Computed values

[ωB97X-D3(BJ)] protolytic cleavage of a ligand from AlCl3 by HN(CH3)2 yielding Al(N(CH3)2)Cl2 and HCl in the gas phase: S(products) − S(reactants) at 298 K and 1 bar = -19.2 J/(mol K), ZPE contribution to the enthalpy of reaction = -11.7 kJ/mol
[HSE06 + Boltzmann transport with a constant mean free path] RhSr2 [No. 225], r2SCAN structure (remark: not checked against measurements; the lattice has imaginary phonons at 295 K in one or more functionals): transverse ordinary magnetoresistance Δρ/ρ_0 (three-axis mean, B × mean free path = 100 T·nm) = 0.38 %, transverse ordinary magnetoresistance Δρ/ρ_0 (three-axis mean, B × mean free path = 1000 T·nm) = 24 %, longitudinal orbital MR (three-axis average, field × mean free path = 100 T nm) = 0.65 %, longitudinal orbital MR (three-axis average, field × mean free path = 1000 T nm) = 27 %